r2SCAN+SOC run on D0c Pt3Al, Li at the Al position (Li_Al), 25% Li doping finished: density of states within about 0.4 eV of the Fermi level = 0.641 states/eV per atom
hybrid DFT (HSE06) run on orthorhombic Hf2ZrNbN4 in #25, neutral Nb on the Zr site (Nb_Zr), cell size N_atoms = 32 finished: density of states within about 0.4 eV of the Fermi level = 0.265 states/eV per atom